[ωB97X-D3(BJ)] gaseous SiHCl⁺, doublet, cation of: chlorosilylene: d(Si–H) = 1.500 angstrom, d(Si–Cl) = 1.949 angstrom, θ(Cl–Si–H) = 117 deg
[ωB97X-D3(BJ)] the gas-phase abstraction SiH3CH3 + OH → SiH2CH3 + H2O: length of the reacting Si–H bond in the first reactant = 1.49 angstrom, Mayer bond order of the first reactant's reacting silicon–hydrogen bond = 0.95, Hirshfeld partial charge on the Si atom of the first reactant = 0.31 e
[ωB97X-D3(BJ)] gaseous SiH(NsBu2)⁻, doublet, anion of: (di-sec-butylamido)hydridosilicon (remark: more diffuse functions might bind the anion more): r(Si-H) (center to ligand) = 1.544 angstrom, d(Si–N) = 1.812 angstrom, θ(H–Si–N) = 96 deg
[ωB97X-D3(BJ)] gaseous SiHCl2I⁺, doublet, cation of: dichloroiodosilane: d(Si–H) = 1.461 angstrom, distance from the Si centre to the nearest ligand Cl atom = 1.979 angstrom, maximum centre-to-ligand Si–Cl distance = 2.001 angstrom, d(Si–I) = 2.553 angstrom, bond angle ∠(Cl–Si–Cl) = 116 deg, narrowest Cl–Si–H angle = 115 deg
[B3LYP-D4/C-PCM] second transition state in the aqueous cleavage of the Si-H bond of SiH(SiH3)2-H (a cluster model of silicon) by two HF, 3 further explicit waters, etchant at 1 mol/L, its parts already together, associative path; at this point: Si-H breaks and H transfer: Si–H distance to the leaving group = 1.748 angstrom, abs(ν_imag) = 864 cm⁻¹
[ωB97X-D3(BJ)] gas-phase abstraction reaction of SiH2Cl2 with OH to give SiHCl2 and H2O: length of the reacting Si–H bond in the first reactant = 1.47 angstrom, Mayer bond order of the first reactant's reacting silicon–hydrogen bond = 0.94, Hirshfeld partial charge on the Si atom of the first reactant = 0.35 e
[B3LYP-D4/C-PCM] second transition state in the aqueous cleavage of the Si-H bond of Si(GeH3)2(SiH3)-H (a cluster model of SiGe) by F⁻, 3 further explicit waters, etchant at 1 mol/L, associative path; at this point: Si-H breaks and H transfer: Si–H distance to the leaving group = 2.137 angstrom, abs(ν_imag) = 224 cm⁻¹
[B3LYP-D4/C-PCM] the first transition state in the aqueous cleavage of the Si-H bond of Si(SiH3)3-H (a cluster model of silicon) by HF2⁻ with NH4⁺, 3 further explicit waters, etchant at 1 mol/L, its parts already together, associative path; at this point: Si-F forms: Si–H distance to the leaving group = 1.487 angstrom, abs(ν_imag) = 106 cm⁻¹, length of the forming Si–F bond = 2.162 angstrom, ∠(incoming group···central atom–leaving group) = 80 deg